Computed values

Mg₂OsH₆ (Fm3̄m, #225) / r2SCAN meta-GGA / highest Γ-point phonon frequency without LO–TO splitting 2151 cm-1 / lowest optical phonon frequency -117 cm-1
CsKHfCl₆ (P2₁/m, #11) / r2SCAN meta-GGA / highest Γ-point phonon frequency without LO–TO splitting 335 cm-1 / frequency of the most intense Raman mode in the 120–400 cm⁻¹ range 335 cm-1 / differential Raman cross-section per unit volume of the most intense peak between 120 and 400 cm⁻¹ 96.0 10⁻⁹ per cm and steradian / combined scattering efficiency of all Raman peaks from 120 to 400 cm⁻¹ (longitudinal optical phonons omitted) 304.7 10⁻⁹ per cm and steradian / integrated intensity of the strongest Raman peak between 120 and 400 cm⁻¹ relative to the whole spectrum 29 %
Na₂HfCl₆ (P3̄1m, #162) / r²SCAN+rVV10 / highest Γ-point phonon frequency without LO–TO splitting 335 cm-1 / frequency of the most intense Raman mode in the 120–400 cm⁻¹ range 157 cm-1 / differential Raman cross-section per unit volume of the most intense peak between 120 and 400 cm⁻¹ 103.5 10⁻⁹ per cm and steradian / combined scattering efficiency of all Raman peaks from 120 to 400 cm⁻¹ (longitudinal optical phonons omitted) 253.8 10⁻⁹ per cm and steradian / area fraction of the most intense Raman band in the 120–400 cm⁻¹ range among all bands above 50 cm⁻¹ (excluding longitudinal modes) 36 %
SrTlInGa2 (I-4m2) / r2SCAN meta-GGA / highest Γ-point phonon frequency without LO–TO splitting 229 cm-1 / lowest optical phonon frequency 43 cm-1 / vibrational frequency of strontium moving in phase with its own copies 74 cm-1
ZnRe₂O₈ (P3̄m1, #164) / r2SCAN meta-GGA / highest Γ-point phonon frequency without LO–TO splitting 1047 cm-1 / frequency of the most intense Raman mode in the 700–1400 cm⁻¹ range 1047 cm-1 / differential Raman cross-section per unit volume of the most intense peak between 700 and 1400 cm⁻¹ 304.9 10⁻⁹ per cm and steradian / combined scattering efficiency of all Raman peaks from 700 to 1400 cm⁻¹ (longitudinal optical phonons omitted) 440.9 10⁻⁹ per cm and steradian / integrated intensity of the strongest Raman peak between 700 and 1400 cm⁻¹ relative to the whole spectrum 46 %
Cs₂PdTeSe (Imm2, #44) / r²SCAN+rVV10 / highest Γ-point phonon frequency without LO–TO splitting 213 cm-1 / Raman scattering efficiency of the strongest peak above 50 cm⁻¹ 576.6 10⁻⁹ per cm and steradian / total Raman dS/dΩ (non-LO modes with ω > 50 cm⁻¹) 2303.1 10⁻⁹ per cm and steradian / integrated intensity of the strongest Raman peak relative to the total above 50 cm⁻¹ (LO modes excluded) 25 %
CsRbCoH₅ (P2₁/m, #11) / r2SCAN meta-GGA / highest Γ-point phonon frequency without LO–TO splitting 1826 cm-1 / frequency ω of the phonon with the highest infrared intensity 1081 cm-1 / strongest IR peak intensity normalized to the sum of all IR intensities 38 % / IR intensity of the strongest mode 3512 km/mol per formula unit / total integrated infrared absorption intensity per unit volume 67.72 km/mol per Å³
BaCu2Sn2 (C2/m) / r2SCAN meta-GGA / highest Γ-point phonon frequency without LO–TO splitting 207 cm-1 / lowest optical phonon frequency 76 cm-1 / vibrational frequency of barium moving in phase with its own copies 76 cm-1
Pb(OH)₂ (Fdd2, #43) / r²SCAN+rVV10 / highest Γ-point phonon frequency without LO–TO splitting 3550 cm-1 / frequency of the most intense Raman mode in the 120–400 cm⁻¹ range 165 cm-1 / differential Raman cross-section per unit volume of the most intense peak between 120 and 400 cm⁻¹ 96.8 10⁻⁹ per cm and steradian / combined scattering efficiency of all Raman peaks from 120 to 400 cm⁻¹ (longitudinal optical phonons omitted) 291.0 10⁻⁹ per cm and steradian / integrated intensity of the strongest Raman peak between 120 and 400 cm⁻¹ relative to the whole spectrum 12 %
AlSeBr (P21/c) / r²SCAN+rVV10 / highest Γ-point phonon frequency without LO–TO splitting 441 cm-1 / frequency of the most intense Raman mode in the 120–400 cm⁻¹ range 178 cm-1 / differential Raman cross-section per unit volume of the most intense peak between 120 and 400 cm⁻¹ 612.5 10⁻⁹ per cm and steradian / combined scattering efficiency of all Raman peaks from 120 to 400 cm⁻¹ (longitudinal optical phonons omitted) 777.3 10⁻⁹ per cm and steradian / integrated intensity of the strongest Raman peak between 120 and 400 cm⁻¹ relative to the whole spectrum 64 %
Ba7PbCl16 (Pm) / r²SCAN+rVV10 / highest Γ-point phonon frequency without LO–TO splitting 212 cm-1 / frequency of the most intense Raman mode in the 120–400 cm⁻¹ range 188 cm-1 / differential Raman cross-section per unit volume of the most intense peak between 120 and 400 cm⁻¹ 15.3 10⁻⁹ per cm and steradian / combined scattering efficiency of all Raman peaks from 120 to 400 cm⁻¹ (longitudinal optical phonons omitted) 161.5 10⁻⁹ per cm and steradian / integrated intensity of the strongest Raman peak between 120 and 400 cm⁻¹ relative to the whole spectrum 6 %
Hf2TaNiH4 (P4/mmm) / r2SCAN meta-GGA / highest Γ-point phonon frequency without LO–TO splitting 1387 cm-1 / lowest optical phonon frequency 69 cm-1 / vibrational frequency of hydrogen moving in phase with its own copies 1214 cm-1